Q: What does PET-MAD-S 1.6 (machine-learned potential) give for Ge2N2O (Cmc21) (-0.75% uniaxial strain along [100])?
A: The energy relative to the unstrained cell is 0.398 meV/atom and the uniaxial stress, positive in tension is -1.235 GPa.

Task: estimate the DFT-PBEsol result for CuInSn2O6 (R3) (+2% uniaxial strain along [11-20]).
Answer: energy relative to the unstrained cell 2.759 meV/atom and uniaxial stress, positive in tension 3.695 GPa

Task: estimate the DFT-r2SCAN result for NbPd6Cu (Amm2) (+3% biaxial strain in the (010) plane, other dimensions held) (remark: doubtful).
Answer: energy relative to the unstrained cell 32.36 meV/atom

Task: estimate the DFT-r2SCAN result for WN (P63mc) (+0.8% biaxial strain in the (0001) plane) (remark: doubtful).
Answer: energy relative to the unstrained cell 2.274 meV/atom

Task: estimate the DFT-r2SCAN result for Sc2GaF9 (P-3m1) (-1.2% uniaxial strain along [0001]).
Answer: energy relative to the unstrained cell 0.511 meV/atom and uniaxial stress, positive in tension -0.768 GPa

Q: What does rev-vdW-DF2 give for PdSBr (C2/m) (+1.5% biaxial strain in the (001) plane)?
A: The energy relative to the unstrained cell is 2.120 meV/atom and the mean in-plane stress, positive in tension is 1.041 GPa.

Q: What does EAM (force field) give for Au (Fm-3m) (+2.4% uniaxial strain along [110])?
A: The energy relative to the unstrained cell is 1.993 meV/atom and the uniaxial stress, positive in tension is 1.468 GPa.

Q: What does EAM (force field) give for Ta2Ni3 (P4/nmm) (+0.5% biaxial strain in the (001) plane) (remark: doubtful: it relaxed to a cell whose proportions differ from the given one's by over 8%)?
A: The energy relative to the unstrained cell is 0.220 meV/atom and the mean in-plane stress, positive in tension is 0.558 GPa.

Task: estimate the PET-OMat-S (machine-learned potential) result for HfZrB4 (P6/mmm) (-2% biaxial strain in the (10-10) plane).
Answer: energy relative to the unstrained cell 15.90 meV/atom and mean in-plane stress, positive in tension -13.07 GPa

Q: What does SevenNet-0 (machine-learned potential) give for CeLaCd3Pb3 (P-4m2) (+2.4% biaxial strain in the (100) plane)?
A: The energy relative to the unstrained cell is 4.748 meV/atom and the mean in-plane stress, positive in tension is 1.079 GPa.

Q: What does CHGNet 0.3.0 (machine-learned potential) give for MnP-type VS (-2.4% biaxial strain in the (010) plane, other dimensions held)?
A: The energy relative to the unstrained cell is 20.30 meV/atom and the mean in-plane stress, positive in tension is -11.05 GPa.

Q: What does DFT-PBEsol give for SrAg2AuGa4 (I4/mmm) (+1.2% uniaxial strain along [001]) (remark: doubtful)?
A: The energy relative to the unstrained cell is 0.278 meV/atom.

Task: estimate the MACE-MPA-0 (machine-learned potential) result for Sr3V2O8 (R-3m) (-1.5% uniaxial strain along [1-100]).
Answer: energy relative to the unstrained cell 0.776 meV/atom and uniaxial stress, positive in tension -1.144 GPa

Task: estimate the DFT-PBEsol result for NaCl (R3m) (+1.5% biaxial strain in the (11-20) plane).
Answer: energy relative to the unstrained cell 0.175 meV/atom and mean in-plane stress, positive in tension 0.211 GPa

Task: estimate the r2SCAN+D3(BJ) result for Ge3SSe3Te2 (P3m1) (-2.4% biaxial strain in the (0001) plane) (remark: doubtful).
Answer: energy relative to the unstrained cell 9.521 meV/atom

Q: What does MACE-MPA-0+D3(BJ) (machine-learned potential) give for phenacite-type Ge3N4 (+2.4% shear strain between [1-100] and [11-20])?
A: The energy relative to the unstrained cell is 0.956 meV/atom and the shear stress is 1.132 GPa.

Q: What does DFT-PBEsol give for KLiCrO4 (I-4) (-1% biaxial strain in the (001) plane)?
A: The energy relative to the unstrained cell is 0.449 meV/atom and the mean in-plane stress, positive in tension is -0.308 GPa.

Q: What does rigid-ion Morse (force field) give for Mg4TiSnO8 (P-1) (-1.5% biaxial strain in the (001) plane, other dimensions held)?
A: The energy relative to the unstrained cell is 5.519 meV/atom and the mean in-plane stress, positive in tension is -4.819 GPa.

Task: estimate the r2SCAN+rVV10 result for SnC6Si (Amm2) (+2% uniaxial strain along [010]).
Answer: energy relative to the unstrained cell 0.352 meV/atom and uniaxial stress, positive in tension 0.467 GPa

Q: What does MS-B86bl give for SrAuO2 (C2/m) (-1.5% uniaxial strain along [010])?
A: The energy relative to the unstrained cell is 1.730 meV/atom and the uniaxial stress, positive in tension is -2.084 GPa.

Task: estimate the DFT-r2SCAN result for Pb4Sn3S6Se (Cm) (-2% uniaxial strain along [010]).
Answer: energy relative to the unstrained cell 2.159 meV/atom and uniaxial stress, positive in tension -1.263 GPa

Task: estimate the vdW-DF result for In3AlNAs3 (P3m1) (-1.2% biaxial strain in the (0001) plane).
Answer: energy relative to the unstrained cell 2.722 meV/atom and mean in-plane stress, positive in tension -1.421 GPa

Task: estimate the DFT-PBEsol result for HfZrV6Ge4 (Amm2) (-2.4% biaxial strain in the (001) plane).
Answer: energy relative to the unstrained cell 16.93 meV/atom and mean in-plane stress, positive in tension -7.458 GPa

Task: estimate the PET-OMat-S (machine-learned potential) result for PtZn2Ge (P63/mmc) (-1.5% biaxial strain in the (0001) plane).
Answer: energy relative to the unstrained cell 6.225 meV/atom and mean in-plane stress, positive in tension -4.193 GPa